β-Si3N4, complex of a substitutional Ti impurity at the Si site and a substitutional Mg impurity at the Si site (TiSi–MgSi), defect charge of -2 by r²SCAN -> net atomic charge from Bader analysis for one Si atom 4.1 Å from the center of the defect 3.08 e, net atomic charge from Bader analysis for one N atom 4.4 Å from the center of the defect -2.32 e
4H-SiC (P63mc), Cl on C's site next to Mg on Si's site, 4H polytype, charge -1, on the C site with 4 Si at 1.88 to 1.90 Å and the Si site with 4 C at 1.88 to 1.89 Å, atom: Si with 3 C at 1.85 Å and 3 Si at 2.46 to 2.48 Å, 2.6 Å from the defect by r²SCAN -> ground-state Bader charge of Si 1.89 e, defect-induced change in the Bader charge on silicon -0.85 e